Simulation summary

Within r2SCAN meta-GGA, a Ga atom (with a share of the trapped electrons; neighbours O at 1.83, 1.91 and 1.94 Å; nearest metal Ga at 2.43 Å; 2.36 Å from the defect) at an O vacancy holding one H (charge -1; as H on metal; the missing O was bonded to 2 In and 1 Ga; nearest metals In at 1.6 Å, Ga at 2.4 Å, In at 2.4 Å, Ga at 2.8 Å and Zn at 3.1 Å) in In-Ga-Zn oxide (amorphous, 2:3:1 metal atomic ratio) (remark: such values missed their lab check; a learned potential made the glass; metals trap two of the electrons, and in HSE06 such forms are almost never as stable as charge +1) is found to have a C_Q (e²qQ/h) of ⁷¹Ga of -17.2 MHz and a η (EFG) of 0.40.